Computed values

Compound, System, Functional, Remark, Result
the reaction AlH(CH3)2* → Al(CH3)2* + H* on Al/Ni-terminated NiAl(110) precovered with 7.5 CH3 per nm², 0.94 nm² cell, harmonic transition-state theory on RPBE//rev-vdW-DF2, "the layer rearranges into a higher form than its reference, and a lower one may exist; an adsorbed state may be short-lived; the layer rearranges into a lower form than its reference; the layer has a lower arrangement that the search missed; counts from the reactant's rearranged layer; the top may be too high, as its layer is in a higher form than the reactant's", "log10 of the reverse rate constant in s⁻¹ at 300 °C, per site at unit coverages 7.2"
decomposition of SiHCl₃* to SiHCl₂* + Cl* over silicon-terminated tetragonal MoSi₂(112) with preadsorbed iodine (5.6 atoms/nm²), supercell area of 1.24 nm², harmonic transition-state theory on rev-vdW-DF2, "this method missed its lab check on clean surfaces' barriers; the surface itself rearranges; the layer rearranges into a higher form than its reference, and a lower one may exist; the barrier may be too high, as the path starts above the reactants' lowest state; the search may have missed a lower arrangement of the layer", "log10 of the reverse rate constant in s⁻¹ at 300 °C, per site at unit coverages 2.2"
step from cyclo[CH(O)CHCHCH₂CHCH]* and O* (initial state) to cyclo[CH(O)CHCHCHCHCH]* and OH* (final state) on the Rh(100) facet, -, harmonic transition-state theory on r2SCAN+rVV10//rev-vdW-DF2, the same calculation in rev-vdW-DF2 missed its lab check on barriers; a lower minimum than the products' lies just after the saddle, "log10 of the reverse rate constant in s⁻¹ at 300 °C, per site at unit coverages -0.8"
the reaction CO* → C* + O* on Co/Si-terminated CoSi(100) precovered with 3.4 CO per nm², 1.17 nm² cell, harmonic transition-state theory on rev-vdW-DF2, this method missed its lab check on clean surfaces' barriers; the surface itself rearranges, "log10 of the reverse rate constant in s⁻¹ at 300 °C, per site at unit coverages 2.1"
"dissociation of adsorbed SiH₃CH₃ into adsorbed CH₃ and SiH₃ on the Ni/Si-terminated NiSi(111) surface bearing 1.3 N,N'-diisopropylacetamidinate (iPr-amd) per nm²", "1.54 nm² cell, iPr-amd: N,N'-diisopropylacetamidinate", harmonic transition-state theory on r2SCAN+rVV10//rev-vdW-DF2, "the same calculation in rev-vdW-DF2 missed its lab check on clean surfaces' barriers; only an estimate, as no saddle converged", "log10 of the reverse rate constant in s⁻¹ at 300 °C, per site at unit coverages -7.4; log10 of the reactive sticking coefficient at 300 °C, neglecting site blocking by the layer -10.2"
SiH₄* → SiH₃* + H* on the Si-terminated CoSi₂(111) surface with 6.3 CH₂CHCH₂/nm² preadsorbed, supercell area of 1.12 nm², harmonic transition-state theory on RPBE//rev-vdW-DF2, "the surface itself rearranges; the layer rearranges into a higher form than its reference, and a lower one may exist; the barrier may be too high, as the path starts above the reactants' lowest state; the search may have missed a lower arrangement of the layer; the barrier may be too low, as DFT didn't follow the whole path", "log10 of the reverse rate constant in s⁻¹ at 300 °C, per site at unit coverages -2.4"
reaction HI* → H* + I* on Ir(111) precovered with 1.9 (Cp) per nm², supercell area of 1.61 nm², harmonic transition-state theory on rev-vdW-DF2, "this method missed its lab check on clean surfaces' barriers; the layer has a lower arrangement that the search missed; counts from the reactant's rearranged layer; the top may be too high, as its layer is in a higher form than the reactant's; the saddle is mainly another motion than the bond's breaking", "log10 of the reverse rate constant in s⁻¹ at 300 °C, per site at unit coverages -4.1"
the reaction SiHI2* → SiHI* + I* on Ru/Si-terminated CsCl-type RuSi(110) precovered with 14.4 Si per nm², 0.97 nm² cell, harmonic transition-state theory on RPBE//rev-vdW-DF2, the surface itself rearranges, "log10 of the reverse rate constant in s⁻¹ at 300 °C, per site at unit coverages 7.7"
bond-breaking step CH₃OH* → CH₂OH* + hydrogen adatom on molybdenum (321) with a preadsorbed CO density of 9.0 nm⁻², supercell area of 1.11 nm², harmonic transition-state theory on r2SCAN+rVV10//rev-vdW-DF2, "the same calculation in rev-vdW-DF2 missed its lab check on clean surfaces' barriers; the layer rearranges into a higher form than its reference, and a lower one may exist; the layer has a lower arrangement that the search missed; the search may have missed a lower arrangement of the layer", "log10 of the reverse rate constant in s⁻¹ at 300 °C, per site at unit coverages 3.8"
reaction H2* + Cl* → HCl* + H* on Ni-terminated δ-Ni2Si(100) (axes b < a < c) precovered with 5.7 Cl per nm², supercell area of 1.05 nm², harmonic transition-state theory on RPBE//rev-vdW-DF2, an adsorbed state may be short-lived, "log10 of the reverse rate constant in s⁻¹ at 300 °C, per site at unit coverages 7.3"
reaction RuCp(CO)2* → Ru(CO)2* + (Cp)* on Ru(0001), -, harmonic transition-state theory on optB88-vdW//rev-vdW-DF2, the same calculation in rev-vdW-DF2 missed its lab check on barriers; a ligand is bound by another atom than usual; a much lower path may exist; DFT didn't follow the whole path, "log10 of the reverse rate constant in s⁻¹ at 300 °C, per site at unit coverages 3.3"
reaction Hf(NH2)Cp2Cl* → Hf(NH2)Cp2* + Cl* on Hf/N-terminated HfN(100), -, harmonic transition-state theory on rev-vdW-DF2, this method missed its lab check on barriers; a lower minimum than the products' lies just after the saddle, "log10 of the reverse rate constant in s⁻¹ at 300 °C, per site at unit coverages 9.6"
reaction Cu(CH3CH(CH2)CH3)* + H* → Cu* + CH3CH(CH3)CH3* on Al/Cu-terminated θ-CuAl2(101), -, harmonic transition-state theory on rev-vdW-DF2, "this method missed its lab check on barriers; the barrier may be far too high, as the path may not begin at the reactant's lowest pose; the path may not begin at the reactant's pose", "log10 of the reverse rate constant in s⁻¹ at 300 °C, per site at unit coverages 0.5"
reaction Al(CH3CH(CH2)CH3)I2* → Al(CH3CH(CH2)CH3)I* + I* on Al-terminated D023-ZrAl3(110), -, harmonic transition-state theory on rev-vdW-DF2, this method missed its lab check on barriers; no saddle was found on the path; a reactant or product has no intact minimum, "log10 of the reverse rate constant in s⁻¹ at 300 °C, per site at unit coverages 10.4"
AlH(CH₃)₂* dissociation to Al(CH₃)₂* and H* on the Al/Sc-terminated Al₃Sc(111) surface with 10.3 preadsorbed Sc atoms per nm², supercell area of 1.16 nm², harmonic transition-state theory on rev-vdW-DF2, this method missed its lab check on clean surfaces' barriers; the program warned about an electronic state, "log10 of the reverse rate constant in s⁻¹ at 300 °C, per site at unit coverages 8.3"
the reaction H2O* + O* → 2 OH* on Al/Rh-terminated RhAl(110) precovered with 6.9 Al(CH3) per nm², 1.01 nm² cell, harmonic transition-state theory on RPBE//rev-vdW-DF2, "the surface itself rearranges; the layer rearranges into a higher form than its reference, and a lower one may exist; an adsorbed state may be short-lived", "log10 of the reverse rate constant in s⁻¹ at 300 °C, per site at unit coverages -0.1"
SiH₄* → SiH₃* + H* on the Si-terminated NbSi₂(101̄2) surface with 3.9 N(CH₃)₂/nm² preadsorbed, supercell area of 1.53 nm², harmonic transition-state theory on optB88-vdW//rev-vdW-DF2, "the same calculation in rev-vdW-DF2 missed its lab check on clean surfaces' barriers; the layer rearranges into a higher form than its reference, and a lower one may exist", "log10 of the reverse rate constant in s⁻¹ at 300 °C, per site at unit coverages 7.7"
Si₃H₈* → SiH₃SiH₂SiH₂* + H* on the Si-terminated Mo₃Si(110) surface with 3.7 N(CH₃)₂/nm² preadsorbed, supercell area of 1.35 nm², harmonic transition-state theory on RPBE//rev-vdW-DF2, "the layer rearranges into a higher form than its reference, and a lower one may exist; the search may have missed a lower arrangement of the layer", "log10 of the reverse rate constant in s⁻¹ at 300 °C, per site at unit coverages 8.7; log10 of the reactive sticking coefficient at 300 °C, neglecting site blocking by the layer -8.4"
"elementary step SiHCl₃* → SiHCl₂* + Cl* on the F-precovered (5.1 per nm²) Si-terminated PtSi(011) surface, axes b < a < c", supercell area of 1.58 nm², harmonic transition-state theory on optB88-vdW//rev-vdW-DF2, "the same calculation in rev-vdW-DF2 missed its lab check on clean surfaces' barriers; the surface itself rearranges; the layer rearranges into a higher form than its reference, and a lower one may exist", "log10 of the reverse rate constant in s⁻¹ at 300 °C, per site at unit coverages -1.8"
reaction Al(CH3)* → Al* + CH3* on Al-terminated Al3Ta(110) precovered with 17.2 Al per nm², supercell area of 1.4 nm², harmonic transition-state theory on r2SCAN+rVV10//rev-vdW-DF2, the same calculation in rev-vdW-DF2 missed its lab check on clean surfaces' barriers; the surface itself rearranges; the saddle has no imaginary mode on a rigid slab, "log10 of the reverse rate constant in s⁻¹ at 300 °C, per site at unit coverages 12.1"
surface reaction SiH₃N(C(CH₃)(NCH(CH₃)₂))(CH(CH₃)₂)(ads) → SiH₂N(C(CH₃)(NCH(CH₃)₂))(CH(CH₃)₂)(ads) + H(ads) on Co(0001), -, harmonic transition-state theory on optB88-vdW//rev-vdW-DF2, "the same calculation in rev-vdW-DF2 missed its lab check on barriers; the path may rise further; it probably has a faster way to split; only an estimate, as no saddle converged; further bonds break past the saddle", "log10 of the reverse rate constant in s⁻¹ at 300 °C, per site at unit coverages -6.3; log10 of the fraction of gas-phase collisions with the surface that lead to reaction at 300 °C -1.2"
the reaction Co(tmeda)Cl* + AlH3Cl* → CoH(tmeda)Cl* + AlH2Cl* on Al/Co-terminated CoAl(110), tmeda: tetramethylethylenediamine, harmonic transition-state theory on optB88-vdW//rev-vdW-DF2, "the same calculation in rev-vdW-DF2 missed its lab check on barriers; the program warned about an electronic state; only an estimate, as no saddle converged", "log10 of the reverse rate constant in s⁻¹ at 300 °C, per site at unit coverages 5.6"
the reaction Ni(tmeda)Cl* + Al(C2H5)3Cl* → Ni(tmeda)(C2H5)Cl* + Al(C2H5)2Cl* on Al-terminated Ni2Al3(10-11), tmeda: tetramethylethylenediamine, harmonic transition-state theory on rev-vdW-DF2, "this method missed its lab check on barriers; a bond is so stretched that an adsorbate may be little more than its pieces; a pose with a barely broken bond is lower; the path may rise further; only an estimate, as no saddle converged", "log10 of the reverse rate constant in s⁻¹ at 300 °C, per site at unit coverages 8.8"
AlH(CH₃)₂* → Al(CH₃)₂* + H* on the Al-terminated RuAl(100) surface with 1.9 PF₃/nm² preadsorbed, supercell area of 1.07 nm², harmonic transition-state theory on r2SCAN+rVV10//rev-vdW-DF2, the same calculation in rev-vdW-DF2 missed its lab check on clean surfaces' barriers, "log10 of the reverse rate constant in s⁻¹ at 300 °C, per site at unit coverages 7.4; log10 of the reactive sticking coefficient at 300 °C, neglecting site blocking by the layer 0.0"